First-principles data

Compound & Symmetry & Functional & Remark & Result \\
\hline
monoclinic Li4Ni5O10 & C2/m & r2SCAN & - & density 4.81 g/cm³; energy above competing phases 23 meV/atom; cohesive energy 4.51 eV/atom; states at Fermi level 0.33 per eV per atom \\
rhombohedral Na3Mn2OsH9 & R32 & r2SCAN+rVV10 & - & volume 11.2 Å³ per atom \\
cubic ScMn3Co8Si4 & Pm-3m & r2SCAN & - & density 7.32 g/cm³; energy above competing phases 24 meV/atom; cohesive energy 4.88 eV/atom; states at Fermi level 0.24 per eV per atom \\
orthorhombic Ti3VFe2P3 & Amm2 & r2SCAN & - & volume 12.8 Å³ per atom \\
hexagonal Ca2PbF6 & P-6 & HSE06 & - & formation energy -3.45 eV per atom \\
Sm(OH)2F & Pm & vdW-DF-cx & 4f levels left out & theoretical band gap 4.72 eV \\
CoGeAs & Pmn21 & r2SCAN & - & formation energy -0.10 eV per atom \\
trigonal SrSO4·H2O & P32 & r2SCAN+rVV10 & - & formation energy -2.00 eV per atom \\
monoclinic Co3Al3Cr2O12 & P21 & r2SCAN+U & the magnetic order is undecided & largest atomic moment 2.52 μB; magnetisation 0.00 T; lead of parallel spins over the best other order -58 meV per magnetic atom \\
cubic BaHfF6 & Fm-3m & r2SCAN & - & theoretical least direct gap 7.94 eV \\
rhombohedral Li2CdZnP2 & R3m & HSE06 & - & net magnetic moment 0.00 μB per atom \\
tetragonal TiV2Mn2 & P4/nmm & r2SCAN & - & density 6.24 g/cm³; energy above competing phases 44 meV/atom; cohesive energy 4.23 eV/atom; states at Fermi level 0.85 per eV per atom \\